First-principles data

an O vacancy in amorphous InGaZnO4 (cooled at 270 K/ps) (168-atom sample no. 3, Fermi level at the conduction band minimum, against ½O2) was studied in HSE06 (relaxed in HSE06) (remark: a learned potential made the glass; not checked against measurements; corrected for the glass's own relaxation), where its formation plus migration energy for long-range diffusion, from the lowest-energy site, charge state +2 equals 3.70 eV.